| crystal | space group | system | functional | remark | result |
|---|---|---|---|---|---|
| Ruddlesden-Popper SrLa2Al2O7 | - | point defect N_{O}, site 4e at 0 0 0.3, in the growth that favours it most | r²SCAN with HSE06 band edges | - | formation energy (charge +2, Fermi level at VBM) -0.02 eV |
| zinc-blende AlAs | - | point defect V_{As}, in the growth that favours it most | r²SCAN with HSE06 band edges | - | formation energy (charge +2, Fermi level at VBM) 1.75 eV; formation energy (charge +1, Fermi level at VBM) 2.00 eV; formation energy (charge -1, Fermi level at VBM) 4.71 eV; formation energy (charge -2, Fermi level at VBM) 6.89 eV; formation energy (charge -3, Fermi level at VBM) 9.07 eV |
| YVO4 | Cmcm | point defect Mo_{V}, in the growth that favours it most | r²SCAN with HSE06 band edges | further charges may be stable | formation energy (charge +1, Fermi level at VBM) -2.92 eV; formation energy (charge -1, Fermi level at VBM) 6.13 eV |
| CaZnO2 | Pna21 | point defect Ca_{Zn}, in the growth that favours it most | r²SCAN with HSE06 band edges | - | formation energy (charge 0, Fermi level at VBM) 0.60 eV |
| baddeleyite-type TiO2 | P21/c | point defect Nb_{Ti}, in the growth that favours it most | r²SCAN with HSE06 band edges | further charges may be stable | formation energy (charge +1, Fermi level at VBM) -3.02 eV |
| BaGe4O9 | P321 | point defect Ba_{i}, in the growth that favours it most | r²SCAN with HSE06 band edges | - | formation energy (charge +2, Fermi level at VBM) -4.00 eV; formation energy (charge 0, Fermi level at VBM) 4.40 eV |
| CuNb13O33 | C2/m | point defect F_{O}, site 4i at 0.2 0 0.53, in the growth that favours it most | r²SCAN with HSE06 band edges | further charges may be stable; By its imaginary polar vibration the perfect crystal would distort at 0 K, and these numbers are for the undistorted form | formation energy (charge +1, Fermi level at VBM) -1.13 eV; formation energy (charge 0, Fermi level at VBM) 0.84 eV |
| SnGe3O8 | Immm | point defect Sb_{Sn}, in the growth that favours it most | r²SCAN with HSE06 band edges | further charges may be stable | formation energy (charge 0, Fermi level at VBM) 0.54 eV |
| Nb2O2(Se2O5)(SeO3)2 | Pc | point defect Hf_{Nb}, site 2a at 0.35 0.49 0.89, in the growth that favours it most | r²SCAN with HSE06 band edges | - | formation energy (charge 0, Fermi level at VBM) 1.74 eV; formation energy (charge -1, Fermi level at VBM) 2.56 eV |
| Mg2ZnN2 | I4/mmm | Zn on Mg's site, in equilibrium with the phases into which the crystal would decompose | r²SCAN with HSE06 band edges | - | formation energy (charge 0, Fermi level at VBM) 0.56 eV |
| RbNaZn2P2 | P-3m1 | point defect Mn_{Zn}, in the growth that favours it most | r²SCAN with HSE06 band edges | - | formation energy (charge 0, Fermi level at VBM) 0.96 eV |
| Ba4TiN4 | P-1 | C on N's site, site 2i at 0.08 0.64 0.14, in equilibrium with the phases into which the crystal would decompose | r²SCAN with HSE06 band edges | - | formation energy (charge +2, Fermi level at VBM) 2.79 eV |
| LaSb3O9 | Cmcm | Ni on Sb's site, site 8f at 0 0.38 0.59, in the growth that favours it most | r²SCAN with HSE06 band edges | further charges may be stable | formation energy (charge +1, Fermi level at VBM) 3.26 eV; formation energy (charge 0, Fermi level at VBM) 4.02 eV; formation energy (charge -1, Fermi level at VBM) 5.26 eV; formation energy (charge -2, Fermi level at VBM) 7.90 eV; formation energy (charge -3, Fermi level at VBM) 11.25 eV |
| Sr3BN3 | P4/mmm | point defect N_{i}, in the growth that favours it most | r²SCAN with HSE06 band edges | - | formation energy (charge +1, Fermi level at VBM) 0.72 eV |
| Rb2(OH)Br | P21/m | Ba on Rb's site, site 2e at 0.22 0.25 0.96, in the growth that favours it most | r²SCAN+rVV10 with HSE06 band edges | further charges may be stable | formation energy (charge +1, Fermi level at VBM) -2.90 eV; formation energy (charge 0, Fermi level at VBM) 1.97 eV |
| Ti2O(PO4)2 | P-1 | point defect Ta_{Ti}, site 2i at 0.28 0.77 0.15, in the growth that favours it most | r²SCAN with HSE06 band edges | further charges may be stable | formation energy (charge 0, Fermi level at VBM) 0.39 eV |